magnesium gallium telluride (Mg2Ga2Te5) [C2], temperature: 300, grain: 50, mass of: Mg, mass: 112.0 by Boltzmann equation in the hybrid HSE06, with Mg's mass set to 112 → orientationally averaged lattice thermal conductivity κ_lat with boundary scattering in 50 nm grains and a modified mass for one element (HSE06-BTE, T = 300 K) 1.19 W/m·K
wurtzite-derived Mg2SbN3 [Cmc21], temperature: 300, grain: 50, mass of: Sb, mass: 24.3 by Boltzmann equation in the hybrid HSE06, with Sb's mass set to 24.3 → orientationally averaged lattice thermal conductivity κ_lat with boundary scattering in 50 nm grains and a modified mass for one element (HSE06-BTE, T = 300 K) 21.25 W/m·K